Calculated properties

formula & symmetry & case & method & remark & result \\
\hline
a-InGaZnO$_{4}$ (cooling rate 3 K/ps) & - & Ga atom (bonded to 4 O at 1.82 to 1.90 Å), defect-free, melt-quenched sample 2 & HSE06 on r²SCAN geometries & such values missed their lab check; a learned potential made the glass; the sign means little, as η is near 1 & ⁷¹Ga quadrupolar coupling constant C_Q -18.0 MHz \\
amorphous SiO$_{2}$ surface bearing 4.1 OH groups per nm² & - & reaction O-H* + Hf(MeCp)2Me(OMe) → O-Hf(MeCp)2Me* + MeOH (Hf(MeCp)2Me(OMe) = methoxo(methyl)bis(methylcyclopentadienyl)hafnium) at a full inhibitor layer of butylphosphonic acid (bound by BuPO3H2 + OH* → PC4H10O3* + H2O; 3.4 per nm²), less one molecule per cell,, cell footprint 1.45 nm² & ωB97M-V//r²SCAN+rVV10 & not checked against measurements; a spectator ligand has slipped on or left its metal; one patch of a glass that a learned potential made; the separated products may be too high; the slab has a lower form & net reaction energy with reactants and products at infinite separation 0.60 eV \\
H-covered GaN(0001) surface & - & reaction Mg(C5H5)2(g) + H* → MgC5H5* + C5H6(g) (exchange with a surface group; the molecule's C atom bonds to the surface group's H atom, and the rest of the molecule stays on the surface) at a surface Ga atom, 75% H coverage of the top-layer atoms, lateral cell area 1.05 nm² & ωB97M-V//r²SCAN+rVV10 & not checked against measurements; crowded by its periodic images; other bonds change too & forward reaction barrier from the adsorbed state 1.64 eV; E$_{TS}$ − E(separated reactants) 0.48 eV; reverse barrier (from the adsorbed state) 0.72 eV \\
LuNiGa$_{2}$ & Cmcm, #63 & after r2SCAN structural relaxation, unit cell with a < c < b & LAK + Boltzmann transport with a constant mean free path & the same calculation in r2SCAN missed its lab check & normal Hall coefficient at 295 K (low field along a, negative for n-type conduction) 2.04 ×10⁻¹⁰ m³/C; normal Hall coefficient at 295 K (low field along b, negative for n-type conduction) 6.41 ×10⁻¹⁰ m³/C; low-field ordinary R$_{H}$ (295 K, H ∥ c) 2.63 ×10⁻¹⁰ m³/C; ordinary ⟨R$_{H}$⟩ (295 K, B → 0, orientation average) 3.69 ×10⁻¹⁰ m³/C \\
polar orthorhombic (Pca21) Hf0.5Zr0.5O2 with Lu on 6.25% of the cation sites and compensating vacancies on 1.56% of the O sites & - & stress-free, one quasi-random Hf15Zr15Lu2O63 cell, uniform polarization reversal through the tetragonal structure & DFT (PBEsol) & not checked against measurements & polarization switching barrier 43.8 meV per formula unit; energy difference between the reversed and initial states at fixed dopant positions 10.0 meV per formula unit; spontaneous polarization P$_{s}$ (half the switched charge along c) 50.0 μC/cm² \\
the reaction CHCHCCO* → CHCHC* + CO* on Ir(111) & - & - & optB88-vdW//rev-vdW-DF2 & the same calculation in rev-vdW-DF2 missed its lab check & activation energy from the adsorbed reactant 0.36 eV \\
B$_{4}$C & Cm, #8 & interstitial Co atom, dopant-favourable growth limit, μ_Co − μ_Co(elemental) = -0.45 eV & r²SCAN with HSE06 band edges & a lower state may be missing; not checked against measurements & defect formation energy at the valence band maximum (q = +2) 1.63 eV; defect formation energy at the valence band maximum (q = +1) 2.15 eV; defect formation energy at the valence band maximum (q = 0) 3.72 eV; defect formation energy at the valence band maximum (q = -1) 6.18 eV; formation energy with the Fermi level at midgap 3.72 eV \\
bare Mo(110) & - & reaction MoCl5 → MoCl5* (between the inhibitors) at a full inhibitor layer of butanal (bound by butanal → C4H7O* + ½ H2; 5.9 per nm²), 1.54 nm² cell, gas at 10 Pa & transition-state theory on optB88-vdW//r²SCAN+rVV10 & not checked against measurements; each molecule is taken to wait as the bound ion; from a constrained structure, not a true saddle; the inhibitors move aside, over an unknown barrier; the top may be a constrained point on the way into the layer; with estimated vibrations & log10 of the backward rate constant (s⁻¹) at 400 °C 4.4 \\
B1 MgO & - & Sn incorporated on the Mg sublattice, neutral, defect concentration 1 × 10²⁰ cm⁻³ & r²SCAN + T-matrix and Boltzmann transport & this method missed its lab check & average phonon-defect scattering rate at 2 THz 2.4 ns⁻¹; average phonon-defect scattering rate at 3 THz 39 ns⁻¹; average phonon-defect scattering rate at 4 THz 420 ns⁻¹; average phonon-defect scattering rate at 6 THz 140 ns⁻¹; average phonon-defect scattering rate at 8 THz 140 ns⁻¹; average phonon-defect scattering rate at 12 THz 180 ns⁻¹ \\
F⁻ + SnCl dissociation channel of isolated SnFCl⁻ & - & - & ωB97M-V//ωB97X-D3(BJ) & not checked against measurements & fragmentation energy at 0 K 3.08 eV \\
a free-standing (101) film of 8 cation layers cut from polar orthorhombic (Pmn21) HfO2 & - & indexed on a 3.4 × 5.1 × 3.8 Å cell, bare, faces named by its polarization as cut & r²SCAN+rVV10 & not checked against measurements; the film left that phase as it relaxed, and what it became depends on the search & excess stress per surface in the direction of the 5.09 Å cell edge (positive values tensile) 2.47 N/m; excess stress per surface transverse to the 5.09 Å cell edge (positive values tensile) 3.19 N/m; excess shear stress per face along the 5.09 Å cell edge (absolute value) 0.96 N/m \\
fluorite CaF$_{2}$ & - & interstitial B atom & DD-RSH-CAM & a lower state may be missing; a further charge may be stable; this method missed its lab check & maximum stable charge state, q$_{max}$ 3 e; lowest stable charge state -3 e \\